Computed values

Ag5MgSr (No. 119) was studied in DFT-LDA (remark: doubtful: it includes the strain energy of another functional's geometry), where its formation energy from the elements equals -0.20 eV atom⁻¹.

ordered MgTe0.5S0.5 (No. 8) was studied in r2SCAN+D4, where its theoretical energy gap equals 2.86 eV.

Within DFT (r2SCAN), CaIrRuSn2 (No. 119) is found to have a D_calc of 8.689 g/cm³, an average distance from each atom to its closest neighbor of 2.761 Å, an a-axis length of 4.453 Å, a c of 11.00 Å and a mean distance between the tin site and the 5 closest atoms of 2.643 Å.

BiHf2NaO6 (No. 44) (+2% axial strain in the [001] direction) was studied in DFT (PBEsol), where its cell volume per atom equals 13.2 Å^3/atom.